Within HSE06 on r²SCAN geometries, a Ga atom (neighbours O at 1.84, 1.84 and 1.86 Å; H at 1.62 Å; nearest metal Ga at 3.05 Å; 1.62 Å from the defect) at an O vacancy with one H 2.2 Å away (charge -1; as H on metal; the missing O was bonded to 2 Ga and 1 Zn; the metals nearest to the vacant site are Ga at 1.6 Å, Ga at 1.7 Å, Zn at 2.4 Å, Ga at 3.0 Å and Ga at 3.1 Å) in amorphous Ga-Zn-O with Ga:Zn = 5:1 (remark: such values missed their lab check; a learned potential made the glass; metals trap two of the electrons; the sign means little, as η is near 1) is found to have a ⁷¹Ga quadrupole coupling constant (C_Q) of -6.3 MHz and an electric field gradient asymmetry parameter of 0.91.

A Ga atom (bonded to 4 O; 2.83 Å from the defect) at interstitial H (charge -1; as a hydroxyl; nearest metals Ga at 2.4 Å, In at 2.7 Å, In at 2.8 Å, Ga at 2.8 Å and In at 3.0 Å) in amorphous In-Ga-O with In:Ga = 2:1 was studied in HSE06 on r²SCAN geometries (remark: such values missed their lab check; a learned potential made the glass; it may ionize in a larger cell; metals trap two of the electrons, and in HSE06 such forms are almost never as stable as charge +1), where its ⁷¹Ga quadrupole coupling constant (C_Q) equals 29.8 MHz.

A Ga atom (with a share of the trapped electrons; neighbours O at 1.86, 1.89 and 1.91 Å; nearest metal Ga at 2.38 Å; 1.63 Å from the defect) at an O vacancy holding one H (charge -1; as H on metal; the missing O was bonded to 1 In and 2 Ga; nearest metals Ga at 1.4 Å, Ga at 1.6 Å, In at 2.4 Å, Ga at 2.8 Å and Ga at 3.4 Å) in amorphous In-Ga-O with In:Ga = 1:5 was studied in HSE06 on r²SCAN geometries (remark: such values missed their lab check; a learned potential made the glass; metals trap two of the electrons, and in HSE06 such forms are almost never as stable as charge +1; the sign means little, as η is near 1), where its ⁷¹Ga quadrupole coupling constant (C_Q) equals -19.2 MHz and its electric field gradient asymmetry parameter equals 0.94.

A Ga atom (bonded to 4 O; 3.77 Å from the defect) at interstitial H (charge +1; as a hydroxyl; nearest metals In at 2.6 Å, Zn at 2.7 Å, In at 2.8 Å, Zn at 2.9 Å and In at 3.0 Å) in a-In–Ga–Zn–O with cation ratio In:Ga:Zn = 1:2:1 was studied in HSE06 on r²SCAN geometries (remark: such values missed their lab check; a learned potential made the glass), where its ⁷¹Ga quadrupole coupling constant (C_Q) equals 22.8 MHz.